DFT results

With ωB97M-V/SMD//B3LYP-D4, we obtain for the fifth intermediate in the aqueous oxidation of the In-P bond of In(OH)2(H2O)-PH2 (a cluster model of InP) by H2O2 (2 further explicit waters, etchant at 1 mol/L, multistep oxidation; at this point: with the bond whole and a new group other than water on the metal after the oxidant has split) a Wiberg index of the scissile In–P bond to the leaving group of 0.69, an intrinsic atomic orbital partial charge on the central indium atom of 1.37 e and a leaving P atom charge (IAO) of 0.86 e.